Computed values

| Formula | Symmetry | System | Method | Remark | Result |
|---|---|---|---|---|---|
| α-quartz SiO2 | P3221 | B on Si's site, in its lowest form at each charge | DFT (r2SCAN) | not checked against measurements | relaxation volume ΔV_rel of the 0 charge state -5.6 Å3 |
| 4H-SiC | P63mc | S on C's site, in its lowest form at each charge | DFT (r2SCAN) | not checked against measurements | relaxation volume ΔV_rel of the 0 charge state 11.2 Å3; biaxial strain coefficient of the formation energy, (001) plane, tensile strain positive, charge state q = 0 -315 meV/%; rate of change of the formation energy with uniaxial-stress tensile strain along [100], q = 0, lowest value over orientations -140 meV/%; strain derivative of the defect formation energy for uniaxial stress along [100] (tensile strain positive), charge state 0, maximum over defect orientations -98 meV/% |
| Si | - | interstitial hydrogen (Hᵢ), most stable configuration of each charge state | DD-r²SCAN | - | relaxation volume of the defect with charge +1, electron chemical potential at the VBM 9.2 Å3; relaxation volume (charge state +1, electron reservoir at the CBM) 6.5 Å3; slope of defect formation energy vs. (001) biaxial tensile strain, charge state +1, Fermi level at VBM -72 meV/%; dE_f/dε for uniaxial stress ∥ [110] (ε > 0 in tension, q = +1, EF = E_VBM, min. over orientations) -50 meV/%; upper limit over orientations of the formation energy vs. tensile strain slope, uniaxial stress along [110], charge +1, Fermi energy at the valence band edge -17 meV/% |
| ferroelectric orthorhombic HfO₂ | - | silicon-oxygen pair (Si_Hf–Oᵢ), most stable configuration of each charge state | DD-r²SCAN | not checked against measurements | relaxation volume of the defect with charge -2, electron chemical potential at the VBM 8.0 Å3; relaxation volume (charge state -2, electron reservoir at the CBM) 4.4 Å3; slope of defect formation energy vs. (001) biaxial tensile strain, charge state -2, Fermi level at VBM -5 meV/%; slope of defect formation energy vs. tensile strain, uniaxial stress along [100], charge -2, Fermi level at the valence band edge -3 meV/% |